DFT results

Within HSE06 ΔSCF on r2SCAN geometries, a tungsten–lanthanum defect pair ($\mathrm{W_{Hf}}$–$\mathrm{La_{Hf}}$) in HfZrO$_4$ [Pc] (polar orthorhombic phase, Hf and Zr in alternate (001) planes, charge +1, atom: O with 1 W at 1.81 Å, 1 Zr at 2.34 Å and 1 La at 2.49 Å, 1.8 Å from the defect) (remark: such values missed their lab check) is found to have an O 1s BE shift referenced to the same crystallographic site in the pristine host of 1.25 eV and a ΔE$_B$(O 1s) relative to the perfect-crystal O site average of 1.01 eV.
substitutional Ge on the Ni site in amorphous Ni$_{55}$W$_{45}$ (averaged over the different sites) was studied in RPBE on r2SCAN geometries (remark: not checked against measurements; a learned potential made the glass; only 2 sites gave a value; sites were chosen for an easy hop of the host's atom), where its binding energy of the solute–V_Ni pair at neighbouring sites (positive = bound) equals 0.11 eV and its ΔE‡ for the hop into a neighboring Ni vacancy equals 0.85 eV.
Within B2GP-PLYP-D3(BJ)//ωB97X-D3(BJ), the gas-phase ion-pair formation e⁻ + CoH(iPr-amd) → Co(iPr-amd)⁺ + H⁻ + e⁻ (iPr-amd: N,N'-diisopropylacetamidinato) (remark: not checked against measurements) is found to have a thermochemical reaction threshold ΔE(0 K) of 8.36 eV.
One CH4 molecule in a-SiCN:H (21 at.% H, Si$_{46}$N$_{32}$C$_{26}$H$_{28}$) (at one cell's bottleneck, in a ring of 9 Si, 4 C and 5 N atoms, centred 1.18 Å from the nearest atom of the undisturbed glass, closest contact H to H 1.65 Å, at the transition state) was studied in r2SCAN+rVV10 (remark: the glass is a bond-switching model; for the intact gas, which may also react with the glass), where its rigid-host harmonic frequency ω of guest mode 13 (in descending order of frequency) equals 410 1/cm and its rigid-host harmonic frequency ω of guest mode 14 (in descending order of frequency) equals 320 1/cm.
Within DFT (r2SCAN), a silicon–silicon defect pair ($\mathrm{Si_{Ga}}$–$\mathrm{Si_{Ga}}$) in 3C-GaP (charge state 0) (remark: such values missed their lab check, which had only other elements; one k-point can split like atoms by about 0.3 eV) is found to have a P 2p initial-state CLS (binding-energy scale, perfect-crystal reference) of one atom at a distance of 4.4 Å from the defect centre of -0.01 eV, a Ga 2p initial-state CLS (binding-energy scale, perfect-crystal reference) of one atom at a distance of 4.6 Å from the defect centre of 0.15 eV, an initial-state Ga 2p BE shift vs. the perfect crystal (avg. of 2 atoms, 4.9 Å from defect center) of -0.23 eV and a Ga 2p initial-state CLS (binding-energy scale, perfect-crystal reference) of one atom at a distance of 5.3 Å from the defect centre of -0.24 eV.
Within ωB97M-V//ωB97X-D3(BJ), the reactant-side complex (gas-phase protolysis, Ta(CH$_3$)$_3$Cl$_2$ + HBr → Ta(CH$_3$)$_2$BrCl$_2$ + CH$_4$) (spin multiplicity 1) (remark: not checked against measurements) is found to have a H(298 K) − ΣH(free reactants, 298 K) of -10.8 kJ mol⁻¹.
Mg on Si's site next to interstitial O in 4H-SiC [P63mc] (4H polytype, charge -1, spin 1/2, on the quasi-cubic site of Si, about Cs symmetry) was studied in PBEsol on HSE06 geometries, where its total carbon spin population equals 0.79 electrons, its total magnesium spin population equals 0.02 electrons, its total oxygen spin population equals 0.09 electrons and its total silicon spin population equals 0.09 electrons.
Within ωB97X-D3(BJ), the gas-phase protolysis Ni(CH2CHCH2)Cp + CH3CH(CH3)OH → Ni(CH3CH(CH3)O)Cp + CH3CHCH2 is found to have an internuclear separation of the reacting Ni–C bond in the first reactant of 1.94 Å, a Mayer bond order (MBO) of the reactive Ni–C bond in the first reactant of 1.96, a net charge on the Ni atom in reactant 1 by Hirshfeld partitioning of 0.10 e, a separation between the H and O atoms of the second reactant's reacting bond of 0.96 Å and a Mayer bond order of the second reactant's reacting hydrogen–oxygen bond of 0.98.
the reaction Hf(CH3OH)(MeCp)2N* → Hf(MeCp)2N* + CH3OH* on Hf/N-terminated HfN(100) was studied in RPBE//rev-vdW-DF2 (remark: this method puts whole depositions too far uphill; an adsorbate's ring lies on the surface, and has nearly left its metal), where its reaction energy at infinite separation of the adsorbed species equals -0.39 eV.
Within RPBE//rev-vdW-DF2, the reaction Ru(Me-amd)2(CO)2* → Ru(Me-amd)(CO)2* + Me-amd* on Ru/Si-terminated CsCl-type RuSi(110) (Me-amd: N,N'-dimethylacetamidinate) (remark: this method puts whole depositions too far uphill) is found to have a reaction energy at infinite separation of the adsorbed species of -2.26 eV.
An N atom (in C2H6N; bonded to 2 C, and to Hf of the surface) of the adsorbed product of the step Zr(NMe2)4 → Zr(NMe2)3* + NMe2* on bare, unpassivated ($\bar{1}$11) surface of the monoclinic polymorph of HfO$_2$ (at a coverage of 0.76/nm²) was studied in r2SCAN ΔSCF on r2SCAN+rVV10 geometries (remark: its lab check passed, but had no case like this; the product may have lower forms), where its BE(N 1s) relative to E$_{vac}$ of the surface prior to adsorption (single-line experimental calibration) equals 402.09 eV.
O-doped 2H-MoSe$_2$ (P63/mmc) with 2.08% of Se sites substituted (6.7×10²⁰ cm⁻³) (bulk layered host at its undoped r2SCAN+rVV10 lattice constants, regularly spaced neutral dopants, without spin-orbit effects) was studied in LAK on r2SCAN+rVV10 geometries (remark: the same calculation in HSE06 missed its lab check), where its calculated Δ(E$_C$ − E$_V$) on doping for the host-like band edges equals -0.009 eV.
Within DFT (r2SCAN), Ga on Zn's site next to a vacancy of Zn in wurtzite ZnO [P63mc] (in its lowest form at each charge) (remark: not checked against measurements) is found to have a trace of the relaxation volume tensor for q = -1, E$_F$ at the VBM of -0.9 Å3, a trace of the relaxation volume tensor for q = -1, E$_F$ at the CBM of -2.5 Å3, a strain derivative of the defect formation energy, dE_f/dε, for biaxial tension in the (001) plane, q = -1, E$_F$ at the VBM of -3 meV/% and a slope of defect formation energy vs. tensile strain, uniaxial stress along [100], charge -1, Fermi level at the valence band edge of -1 meV/%.
Within DFT (r2SCAN), an O atom (bonded to 1 In and 3 Zn at 1.93 to 2.15 Å) in amorphous In-Zn oxide (In:Zn = 1:5) (defect-free, quenched sample 5) (remark: such values missed their lab check; a learned potential made the glass) is found to have a ¹⁷O quadrupolar coupling constant C_Q of -2.45 MHz and a quadrupolar asymmetry parameter η$_Q$ of 0.44.
ZrBr4 adsorbed on Al-terminated D023-ZrAl3(110) was studied in rev-vdW-DF2, where its shortest bond between an Zr atom of the adsorbate and an Zr atom of the surface equals 3.06 Å, its shortest Zr–Al bond length between adsorbate and surface equals 3.16 Å, its shortest Br–Al bond length between adsorbate and surface equals 2.56 Å and its longest Zr-Br bond length in the adsorbate equals 2.70 Å.
A vacancy–zirconium defect pair ($\mathrm{V_{Ga}}$–$\mathrm{Zr_{Ga}}$) in beta-Ga$_2$O$_3$ (at Ga sites with 4 O neighbors (average 1.84 Å) and 4 O neighbors (average 1.84 Å), spin moment 2 μB in the 0 charge state and 1 μB in the -1 charge state) was studied in DD-r2SCAN (remark: it has rearranged away from the named sites; one charge is never the lowest (negative U); the host also self-traps holes; such values missed their lab check), where its full width at half maximum of the emission band at 0 K for hole capture at charge -1 equals 0.58 eV.